DFT results

Ta replacing Co at the coincidence interface between the Si-terminated (111) face of CoSi2 and a graphene bilayer, energetically preferred site, 1.10 nm² of interface per solute atom, supercell of 3:7 surface unit cells, rotated 10.9°, graphene strain 0.1% and 0.1% | r2SCAN+rVV10 (remark: an idealized interface, with no sites tried inside the graphene; a lower, rearranged form isn't counted) | d_min(Ta-Si) at the Ta solute: 2.46 Å | d_min(Ta-Co) at the Ta solute: 3.22 Å | Bader charge of the tantalum solute: 0.89 e | site volume of the Ta solute from Voronoi tessellation: 18.6 Å^3